Simulation summary

According to r2SCAN+rVV10, a film of rhombohedral Ge₄As₂Te₇ (0001) on rhombohedral LaAlO₃ (0001) has a work of separation of 0.32 J m-2, a shortest interatomic distance across the interface of 3.09 Å and an interface dipole potential step ΔV of 0.19 eV. According to r2SCAN+rVV10, an Ag (111)/β-NaFeO2-type MgSiN₂ (100) stack (remark: this method failed its lab check) has a work of separation of 1.32 J m-2, a metal–substrate work of adhesion Wa (not exceeding 2σ_metal) of 1.32 J m-2 and a Young–Dupré contact angle of 86 degrees.